Compound  Symmetry  Theory  Computed band gap [eV]
monoclinic C10H10Br4N2Pt  C2/m  r2SCAN+D3(BJ)  0.9
trigonal Al4 In2 P5 Sb1  P3m1  DFT (r2SCAN)  0.6